First-principles data

We ran r²SCAN+rVV10 on a single S ↔ V site swap in 1T-vanadium disulfide (charge: 0) (remark: ends as another defect, in which an exchanged atom lies far from the site that it was given) and found that its energy required to interchange two atoms on nearby lattice sites is 3.15 eV. We ran r2SCAN on C and V on each other's sites in V2C (Pbcn) (charge: 0) (remark: ends as another defect, in which an exchanged atom lies far from the site that it was given) and found that its energy required to interchange two atoms on nearby lattice sites is 7.77 eV. We ran r2SCAN on Ba and Lu on each other's sites in Ba3Lu4O9 (R3) (charge: 0) and found that its energy required to interchange two atoms on nearby lattice sites is 1.94 eV. We ran r2SCAN on a single Ga ↔ Si site swap in Ga2Mn2Si (P-3m1) (charge: 0) and found that its energy required to interchange two atoms on nearby lattice sites is 0.17 eV. When a single Ca ↔ Zr site swap in gittinsite (CaO7Si2Zr) (charge: 0) is calculated with r2SCAN, the energy required to interchange two atoms on nearby lattice sites is 1.73 eV. We ran r2SCAN on a single Al ↔ Ge site swap in Al2Ge2La (P-3m1) (charge: 0) and found that its energy required to interchange two atoms on nearby lattice sites is 1.68 eV. When Ga and Pd on each other's sites in PdGa (P213) (charge: 0) is calculated with r2SCAN, the energy required to interchange two atoms on nearby lattice sites is 1.94 eV. When a single Cu ↔ V site swap in sulvanite-type copper vanadium telluride (charge: 0) is calculated with r²SCAN+rVV10, the energy required to interchange two atoms on nearby lattice sites is 2.24 eV. We ran r2SCAN on a single Cd ↔ Mg site swap in CdMg14O16Zn (P4/mmm) (charge: 0) and found that its energy required to interchange two atoms on nearby lattice sites is -0.49 eV. We ran r²SCAN+rVV10 on a single Ca ↔ Sr site swap in As2CaMgSr (Cmc21) (charge: 0) and found that its energy required to interchange two atoms on nearby lattice sites is 0.46 eV. When a single Bi ↔ Ge site swap in sillenite-type Bi12GeO20 (charge: 0) is calculated with r2SCAN, the energy required to interchange two atoms on nearby lattice sites is 1.80 eV. When a single Hf ↔ Ti site swap in Hf3O8Ti (P-1) (charge: 0) is calculated with r2SCAN, the energy required to interchange two atoms on nearby lattice sites is -0.07 eV. When a single Al ↔ W site swap in Al5W (P6322) (charge: 0) is calculated with r2SCAN, the energy required to interchange two atoms on nearby lattice sites is 2.36 eV. We ran r2SCAN on a single Ga ↔ Sn site swap in langasite-type Ga5La3O14Sn (charge: 0) and found that its energy required to interchange two atoms on nearby lattice sites is 0.63 eV. We ran r2SCAN on a single Cl ↔ O site swap in tetragonal lanthanum oxychloride (charge: 0) and found that its energy required to interchange two atoms on nearby lattice sites is 4.46 eV. We ran r2SCAN on F and O on each other's sites in rhombohedral YOF (R-3m) (charge: 0) and found that its energy required to interchange two atoms on nearby lattice sites is 0.55 eV. When Cu and Hf on each other's sites in Hf4CuP (P4/mcc) (charge: 0) is calculated with r2SCAN, the energy required to interchange two atoms on nearby lattice sites is 2.53 eV. We ran r2SCAN on a single Ag ↔ Al site swap in 2H delafossite silver aluminate (charge: 0) and found that its energy required to interchange two atoms on nearby lattice sites is 7.78 eV. When a single Ir ↔ Mn site swap in CuAu-I-type IrMn (charge: 0) is calculated with r2SCAN, the energy required to interchange two atoms on nearby lattice sites is 1.31 eV. We ran r2SCAN on Ir and Sc on each other's sites in Sc3IrC4 (Immm) (charge: 0) and found that its energy required to interchange two atoms on nearby lattice sites is 3.52 eV. When a single Ge ↔ Ti site swap in Ge3Ti5 (P63/mcm) (charge: 0) is calculated with r2SCAN (remark: ends as another defect, in which an exchanged atom lies far from the site that it was given), the energy required to interchange two atoms on nearby lattice sites is 4.16 eV. When a single Ce ↔ Mg site swap in CeMgNi4 (F-43m) (charge: 0) is calculated with r2SCAN, the energy required to interchange two atoms on nearby lattice sites is 1.02 eV. When Cu and V on each other's sites in Rb2CuVS4 (Fddd) (charge: 0) is calculated with r²SCAN+rVV10, the energy required to interchange two atoms on nearby lattice sites is 2.35 eV. We ran r2SCAN on a single Be ↔ Si site swap in chalcopyrite As2BeSi (I-42d) (charge: 0) and found that its energy required to interchange two atoms on nearby lattice sites is 0.99 eV.